First-principles data

Within optB88-vdW, a Ba-on-Cs substitution in CsHg2 in Fd-3m, no. 227 (1 of 8 replaced) (remark: doubtful: it includes the strain energy of another functional's geometry) is found to have a substitution energy E_sub of -0.39 eV.